Simulation summary

## Ge(001)-(2×1) surface terminated with hydrogen except at the reaction site, band of the symmetric Ge-H stretch of GeH3 bonded to Ge (2 modes per cell) at the reacting site after the step Ge2H6(g) → GeH3* + GeH3* (at the two atoms of one dimer (bare Ge and bare Ge)), slab model with a cell area of 2.6 nm²
DFT-PBEsol results
remark: not checked against measurements; the product may have lower forms
infrared intensity (per cell, field normal to the surface): 48 km/mol

## α-cristobalite SiO2(101) with 4.9 single silanols per nm², band of the Hf-N stretch of NH2 bonded to Hf and N (one mode per cell) at the reacting site after the step O-HfCl3* + N2H4 → O-HfCl2(NHNH2)* + HCl (earlier: HfCl4 binds at O-H and loses Cl as HCl), 1.6 nm² cell
DFT-PBEsol results
remark: not checked against measurements; another conformer than in r2SCAN+rVV10; the product may have lower forms; less sure, as it couples to atoms that were held; rough, from few k-points
infrared intensity (per cell, summed over both in-plane directions): 8.0 km/mol

## hydroxylated monoclinic HfO2(-111), with 2.3 terminal OH and 2.3 bridging OH per nm², band of the Hf-O stretch of OH bonded to two Hf (mixed with the bend of OH bonded to two Hf; one mode per cell) at the reacting site after the step O-H* + O-Hf(OH)3* → (O)2Hf(OH)2* + H2O (earlier: HfCl4 binds at O-H and loses Cl as HCl, then H2O replaces the grafted group's Cl with OH, releasing HCl (three times)), 1.3 nm² cell
r2SCAN+rVV10 results
remark: not checked against measurements; the product may have lower forms
infrared intensity (per cell, field normal to the surface): 36 km/mol

## clean (110) surface of molybdenum, band of the C-C stretch of CH bonded to two C and Mo (mixed with the bend of CH bonded to two C and Mo; bend of CH bonded to two C and two Mo; the 2nd highest in wavenumber of 3 such; 2 modes per cell) at the reacting site after the step aniline → NHPh* + H* (aniline dissociates at a bond to H), slab model with a cell area of 1.1 nm²
rev-vdW-DF2 results
remark: not checked against measurements; the product may have lower forms
infrared intensity (per cell, field normal to the surface): 0.0 km/mol

## (110) face of zinc-blende ZnS covered with one H2S per outermost zinc atom, with one in three molecules dissociated into SH and H, band of the S-H stretch of SH bonded to Zn (mixed with the free S-H stretch of hydrogen-bonded SH2 bonded to Zn; one mode per cell), slab model with a cell area of 1.2 nm²
DFT-PBEsol results
remark: not checked against measurements; rough, from few k-points
infrared intensity (per cell, summed over both in-plane directions): 13 km/mol

## amorphous InGaZnO4 with 6.9 OH per nm², band of the Ga-O stretch of OH bonded to Ga (the higher in wavenumber of 2 such; one mode per cell) at the reacting site before the step O-H* + O-ZnEt* → (O)2Zn* + C2H6 (earlier: ZnEt2 binds at O-H and loses Et as C2H6), 1.2 nm² cell
r2SCAN+rVV10 results
remark: not checked against measurements; one small patch, and a learned potential made the glass
infrared intensity (per cell, field normal to the surface): 14 km/mol

## β-Si3N4(0001) with NH2 and NH coverages of 6.0 and 6.0 nm⁻², band of the Si-N stretch of NH2 bonded to Hf and Si (3 modes per cell) at the reacting site before the step N-H* + N-Hf(NH2)3* → (N)2Hf(NH2)2* + NH3 (earlier: HfCl4 binds at N-H and loses Cl as HCl, then NH3 replaces the grafted group's Cl with NH2, releasing HCl (three times)), slab model with a cell area of 1.5 nm²
DFT-PBEsol results
remark: not checked against measurements; rough, from few k-points
infrared intensity (per cell, summed over both in-plane directions): 320 km/mol

## hydroxylated α-Al2O3(0001) with a bridging OH density of 15.3 nm⁻², band of the symmetric C-H stretch of CH2 bonded to C and Zn (one mode per cell) at the reacting site after the step O-SiMe3* + ZnEt2 → O-ZnEt* + SiMe3Et (earlier: SiMe3(NMe2) binds at O-H and loses NMe2 as HNMe2), slab model with a cell area of 1.4 nm²
rev-vdW-DF2 results
remark: not checked against measurements; the product may have lower forms
infrared intensity (per cell, field normal to the surface): 4.5 km/mol

## clean (0001) surface of ruthenium, band of the skeletal bend at C bonded to O and W (mixed with the skeletal bend at C bonded to O, two Ru and W; skeletal bend at W bonded to five C and four Ru; the lower in wavenumber of 2 such; 2 modes per cell) at the reacting site after the step W(CO)6 → W(CO)5* + CO*, slab model with a cell area of 1.0 nm²
DFT-PBEsol results
remark: not checked against measurements; the product may have lower forms
infrared intensity (per cell, field normal to the surface): 0.5 km/mol

## TiN(111) with a full layer of O on the sites of the next N layer and H on one O in three, band of the symmetric Si-C stretch of CH3 bonded to Si (one mode per cell) at the reacting site after the step O-H* + SiMe3(NMe2) → O-SiMe3* + HNMe2, slab model with a cell area of 0.9 nm²
rev-vdW-DF2 results
remark: not checked against measurements; an idealized termination; the product may have lower forms
infrared intensity (per cell, field normal to the surface): 2.9 km/mol

## GaN(10-10) (bare), band of the symmetric C-H stretch of CH3 bonded to N (2 modes per cell) at the reacting site after the step SiMe3(NMe2) → SiMe3* + NMe2*, slab model with a cell area of 1.0 nm²
DFT-PBEsol results
remark: not checked against measurements; the product may have lower forms
infrared intensity (per cell, field normal to the surface): 20 km/mol

## bare Ir(111), band of the symmetric C-H stretch of CH2 bonded to C and Zn (one mode per cell) at the reacting site after the step ZnEt2 → ZnEt* + Et*, 1.0 nm² cell
r2SCAN+rVV10 results
remark: not checked against measurements; noisy force constants; the product may have lower forms
infrared intensity (per cell, field normal to the surface): 1.3 km/mol

## otherwise H-covered Si(110), band of the bend of SiH bonded to three Si (2 modes per cell) beside the reacting site before the step Si2H6(g) → SiH3* + SiH3* (at two bonded surface atoms (bare Si and bare Ge)), 1.3 nm² cell
rev-vdW-DF2 results
remark: not checked against measurements
infrared intensity (per cell, field normal to the surface): 1.1 km/mol

## clean (110) surface of copper, band of the rock of CH3 bonded to N (the highest in wavenumber of 4 such; one mode per cell) at the reacting site after the step SiMe3(NMe2) → SiMe3* + NMe2*, slab model with a cell area of 1.1 nm²
rev-vdW-DF2 results
remark: not checked against measurements; the product may have lower forms
infrared intensity (per cell, field normal to the surface): 0.7 km/mol

## hydroxylated anatase TiO2(001), with 4.7 terminal OH per nm², band of the O-H stretch of hydrogen-bonded OH bonded to Ti (the higher in wavenumber of 2 such; one mode per cell), 1.3 nm² cell
r2SCAN+rVV10 results
remark: not checked against measurements; the real surface's full reconstruction is left out
infrared intensity (per cell, field normal to the surface): 9.4 km/mol

## NH2/H-terminated AlN(10-10) (one NH2 on each surface Al, one H on each surface N), band of the antisymmetric Al-N stretch of N bonded to three Al and Hf (3 modes per cell) at the reacting site after the step N-H* + N-Hf(NH2)3* → (N)2Hf(NH2)2* + NH3 (earlier: HfCl4 binds at N-H and loses Cl as HCl, then NH3 replaces the grafted group's Cl with NH2, releasing HCl (three times)), slab model with a cell area of 0.9 nm²
DFT-PBEsol results
remark: not checked against measurements; the product may have lower forms; rough, from few k-points
infrared intensity (per cell, summed over both in-plane directions): 420 km/mol